Computed values

Within DFT-LDA, Ca2Mn3AgGe4 in C222 (remark: doubtful: it includes the strain energy of another functional's geometry) is found to have an enthalpy of mixing ΔH_mix from the I4/mmm end members CaAg2Ge2 and CaMn2Ge2 of 10.54 meV atom⁻¹.